Relaxed structures from a DFT study of tricarbonyl(2,3-dimethylbutadiene)ruthenium adsorbed on α-cristobalite SiO2(101) with 2.4 OSiMe3 and 2.4 OH per nm²

They can include metastable forms and reference structures, such as a clean host or a free molecule. Learned potentials proposed many of the starting structures, and made any amorphous part.

A slab (C21H58O67RuSi36), relaxed in r2SCAN+rVV10 with the first 40 atoms held:
183
Lattice="12.8567 0 0 -2.0524 12.6918 0 0 0 33" pbc="T T F"
H 7.08 2.814 5
H 3.353 5.987 5
H -0.375 9.16 5
H 8.755 12.333 5
H 1.73 0.184 5.474
H 10.859 3.357 5.474
H 7.132 6.53 5.474
H 3.405 9.703 5.474
O 5.86 1.102 6.332
O 2.133 4.275 6.332
O 11.262 7.448 6.332
O 7.535 10.621 6.332
Si 6.589 2.542 6.355
Si 2.862 5.715 6.355
Si -0.866 8.888 6.355
Si 8.264 12.061 6.355
Si 2.254 0.294 6.843
O 9.267 0.518 6.773
Si 11.383 3.467 6.843
O 5.539 3.691 6.773
Si 7.656 6.64 6.843
O 1.812 6.864 6.773
Si 3.929 9.813 6.843
O 10.941 10.037 6.773
O 0 2.816 6.898
O 9.129 5.989 6.898
O 5.402 9.162 6.898
O 1.675 12.335 6.898
Si 5.232 0.017 7.345
O 2.383 1.84 7.29
Si 1.505 3.19 7.345
O 11.512 5.013 7.29
Si 10.634 6.363 7.345
O 7.785 8.186 7.29
Si 6.907 9.536 7.345
O 4.058 11.358 7.29
O 7.806 2.577 7.414
O 4.078 5.75 7.414
O 0.351 8.923 7.414
O 9.48 12.096 7.414
Si 9.104 1.721 7.839
Si 5.376 4.892 7.845
Si 1.649 8.071 7.834
O 10.41 2.671 7.866
O 6.682 5.843 7.866
O 2.958 9.015 7.865
Si 10.778 11.235 7.854
O -0.774 12.19 7.865
O 5.287 0.638 8.835
O 10.677 6.99 8.833
O 6.967 10.152 8.841
O 1.495 3.787 8.862
O 8.887 1.126 9.319
O 5.168 4.297 9.329
O 1.422 7.49 9.316
O 10.587 10.641 9.345
O 5.913 8.196 10.219
O 2.102 11.402 10.197
Si 4.834 0.174 10.311
O 9.648 5.047 10.252
Si 10.268 6.54 10.326
Si 6.526 9.687 10.322
O 0.471 1.895 10.357
Si 1.119 3.373 10.385
O 3.648 6.949 10.621
O 11.081 0.58 10.7
O 7.381 3.78 10.685
Si 2.153 7.535 10.749
Si 9.577 1.15 10.777
Si 5.867 4.322 10.785
O -0.113 10.091 10.792
Si -1.621 10.668 10.83
O 3.732 1.202 10.884
O 9.147 7.548 10.905
O 5.391 10.689 10.885
O 0.04 4.382 11.054
Si 5.113 7.227 11.241
O 6.098 0.189 11.313
Si 12.538 0.876 11.339
O 2.437 3.427 11.32
Si 8.861 4.063 11.273
O 11.557 6.61 11.29
O 7.768 9.735 11.348
Si 1.392 10.426 11.282
O 9.642 2.652 11.382
O 5.903 5.827 11.389
O 2.221 9.038 11.354
O -1.553 12.177 11.411
O 8.702 0.204 11.739
O 1.314 6.599 11.742
Si 3.658 2.505 11.839
O 5.026 3.362 11.766
O 10.342 9.745 11.807
Si 5.303 12.004 11.824
Si -0.061 5.766 11.892
Si 9.006 8.838 11.878
O 5.036 7.864 12.73
O 8.834 4.685 12.769
H 4.667 8.746 12.839
O 1.454 11.082 12.766
O 12.45 1.433 12.859
H 8.464 5.566 12.886
H 1.099 11.968 12.888
H 11.949 2.235 13.041
H 0.06 8.632 13.225
O 3.434 1.999 13.349
O 8.742 8.312 13.366
O 5.123 11.549 13.355
O -0.259 5.546 13.476
H 7.72 1.967 13.697
H 6.004 1.597 13.883
H 11.308 8.343 13.87
H 2.498 6.935 14.122
C -0.488 8.326 14.118
H 4.146 4.951 14.175
H 1.129 3.827 14.27
H 9.853 0.003 14.391
C 6.98 1.52 14.367
H 6.332 9.647 14.556
H 5.442 3.878 14.7
Si 0.09 6.653 14.687
Si 5.366 12.442 14.746
Si 3.276 2.714 14.846
C 4.416 4.189 14.909
H -0.304 9.088 14.879
H 0.874 2.262 15.025
O 10.677 3.006 15.002
H 7.437 5.847 14.966
C 1.918 6.749 15.028
H 5.829 8.036 15.046
Si 8.293 8.169 14.954
C 1.489 3.164 15.057
H 9.198 5.83 15.081
C 6.569 8.817 15.222
C 7.167 12.369 15.22
H 6.955 2.127 15.274
C 8.3 6.36 15.401
H 2.304 5.847 15.5
H 9.715 10.11 15.549
H 7.483 11.37 15.521
H 2.102 7.584 15.711
H 3.245 11.624 15.693
H 4.401 4.66 15.895
H 3.2 0.518 15.974
H 1.322 3.664 16.014
C 9.504 9.134 15.995
C 4.281 11.658 16.035
H 9.402 0.357 16.058
C 3.729 1.46 16.14
C 10.458 2.919 16.123
H 10.992 6.062 16.107
H 10.454 8.613 16.114
H 4.797 1.251 16.168
C -0.783 6.093 16.228
H 4.602 10.631 16.221
H 6.462 9.165 16.253
H -0.056 0.785 16.486
H -0.457 5.095 16.528
H 8.218 6.255 16.488
H 9.487 12.296 16.849
H 9.09 9.3 16.994
H 4.31 12.203 16.98
H 3.44 1.83 17.129
H -0.562 6.774 17.055
C 12.302 0.243 17.289
H 0.198 2.802 17.728
O 7.185 2.109 17.833
H -1.86 12.287 17.76
C 8.306 2.356 17.852
Ru 10.168 2.727 18.012
H 7.86 11.833 18.077
C 11.759 1.195 18.311
C 12.315 2.512 18.465
C 10.021 4.566 18.509
O 9.943 5.653 18.864
C 10.649 0.881 19.147
C 7.873 12.261 19.078
H 6.844 12.374 19.421
H -0.361 2.913 19.455
H 8.361 11.541 19.743
C 10.227 1.917 20.054
H 9.299 1.738 20.586
H 10.963 2.465 20.629

A slab (C21H58O67RuSi36), relaxed in r2SCAN+rVV10 with the first 40 atoms held:
183
Lattice="12.8567 0 0 -2.0524 12.6918 0 0 0 33" pbc="T T F"
H 7.08 2.814 5
H 3.353 5.987 5
H -0.375 9.16 5
H 8.755 12.333 5
H 1.73 0.184 5.474
H 10.859 3.357 5.474
H 7.132 6.53 5.474
H 3.405 9.703 5.474
O 5.86 1.102 6.332
O 2.133 4.275 6.332
O 11.262 7.448 6.332
O 7.535 10.621 6.332
Si 6.589 2.542 6.355
Si 2.862 5.715 6.355
Si -0.866 8.888 6.355
Si 8.264 12.061 6.355
Si 2.254 0.294 6.843
O 9.267 0.518 6.773
Si 11.383 3.467 6.843
O 5.539 3.691 6.773
Si 7.656 6.64 6.843
O 1.812 6.864 6.773
Si 3.929 9.813 6.843
O 10.941 10.037 6.773
O 0 2.816 6.898
O 9.129 5.989 6.898
O 5.402 9.162 6.898
O 1.675 12.335 6.898
Si 5.232 0.017 7.345
O 2.383 1.84 7.29
Si 1.505 3.19 7.345
O 11.512 5.013 7.29
Si 10.634 6.363 7.345
O 7.785 8.186 7.29
Si 6.907 9.536 7.345
O 4.058 11.358 7.29
O 7.806 2.577 7.414
O 4.078 5.75 7.414
O 0.351 8.923 7.414
O 9.48 12.096 7.414
Si 9.104 1.72 7.836
Si 5.378 4.891 7.848
Si 1.648 8.071 7.835
O 10.41 2.671 7.868
O 6.681 5.845 7.865
O 2.958 9.015 7.865
Si 10.778 11.235 7.853
O -0.774 12.191 7.865
O 5.284 0.64 8.834
O 10.665 6.987 8.835
O 6.966 10.154 8.839
O 1.497 3.797 8.858
O 8.886 1.108 9.31
O 5.193 4.289 9.333
O 1.412 7.494 9.317
O 10.589 10.645 9.344
O 5.901 8.213 10.229
O 2.097 11.41 10.205
Si 4.825 0.184 10.311
O 0.44 1.913 10.328
O 9.606 5.081 10.273
Si 10.241 6.569 10.336
Si 6.518 9.702 10.322
Si 1.102 3.385 10.375
O 3.635 6.955 10.615
O 11.081 0.543 10.695
Si 9.584 1.135 10.761
O 7.379 3.78 10.758
Si 5.866 4.333 10.804
Si 2.143 7.541 10.751
O -0.116 10.09 10.794
Si -1.619 10.681 10.827
O 3.72 1.215 10.873
O 9.147 7.609 10.897
O 5.378 10.714 10.862
O 0.022 4.394 11.042
Si 5.097 7.238 11.244
O 6.085 0.21 11.317
Si 12.539 0.878 11.316
O 9.679 2.647 11.335
O 2.409 3.427 11.325
Si 8.879 4.057 11.291
O 11.54 6.626 11.29
Si 1.387 10.43 11.286
O 5.88 5.839 11.388
O 2.216 9.043 11.358
O 7.752 9.771 11.353
O -1.527 12.198 11.394
O 8.692 0.221 11.741
O 1.298 6.608 11.745
Si 3.64 2.512 11.835
O 5.002 3.376 11.772
O 10.332 9.792 11.817
Si 5.292 12.018 11.813
Si -0.08 5.778 11.883
Si 8.995 8.881 11.888
O 4.998 7.876 12.731
O 12.447 1.454 12.833
O 8.882 4.711 12.771
H 4.625 8.758 12.832
O 1.444 11.085 12.771
H 1.08 11.968 12.89
H 12.044 2.318 12.964
H 0.012 8.632 13.246
O 3.415 1.997 13.344
O 5.107 11.552 13.342
O 8.742 8.406 13.389
H 9.268 4.209 13.494
O -0.287 5.535 13.466
H 7.672 1.937 13.657
H 5.964 1.6 13.922
H 11.261 8.324 13.889
H 2.463 6.922 14.125
C -0.534 8.31 14.135
H 4.125 4.946 14.186
H 1.111 3.827 14.276
H 9.827 -0.001 14.391
C 6.957 1.514 14.368
H 6.283 9.633 14.555
H 5.42 3.878 14.716
Si 0.054 6.636 14.686
Si 5.341 12.431 14.738
Si 3.256 2.705 14.842
H 7.506 5.841 14.75
C 4.391 4.181 14.92
Si 8.26 8.174 14.949
H -0.354 9.064 14.907
H 0.853 2.252 15.019
O 10.287 3.126 14.979
C 1.882 6.736 15.03
H 5.798 8.019 15.048
C 1.468 3.155 15.057
H 9.23 5.894 15.104
C 6.53 8.808 15.223
C 7.139 12.36 15.218
H 6.979 2.132 15.268
C 8.271 6.355 15.336
H 2.269 5.834 15.503
H 7.457 11.358 15.511
H 2.063 7.571 15.713
H 9.651 10.101 15.659
H 3.216 11.609 15.67
H 4.368 4.649 15.908
H 3.173 0.502 15.957
H 1.307 3.647 16.019
C 4.25 11.644 16.019
H 9.371 0.342 16.06
C 3.702 1.443 16.131
C 10.173 2.983 16.116
H 10.959 6.088 16.137
C 9.449 9.102 16.054
H 4.769 1.232 16.162
C -0.812 6.053 16.224
H 10.406 8.589 16.153
H 4.572 10.617 16.204
H 6.422 9.157 16.254
H 12.55 0.843 16.372
H 8.058 6.2 16.398
H -0.532 5.027 16.47
H 9.388 12.263 16.891
H 4.271 12.186 16.967
H 3.41 1.807 17.12
H -0.532 6.684 17.073
H 9.026 9.211 17.057
C 12.169 0.3 17.238
H 0.006 2.876 17.627
H -1.898 12.444 17.674
O 7.013 2.083 17.921
C 8.13 2.347 17.905
Ru 9.994 2.751 17.999
H 7.732 11.861 18.085
C 11.622 1.247 18.261
C 12.153 2.577 18.389
C 9.854 4.59 18.513
O 9.794 5.675 18.871
C 10.542 0.916 19.13
C 7.785 12.285 19.086
H 12.357 2.991 19.369
H 6.772 12.379 19.478
H 8.317 11.57 19.723
C 10.127 1.948 20.044
H 9.219 1.756 20.604
H 10.87 2.514 20.593
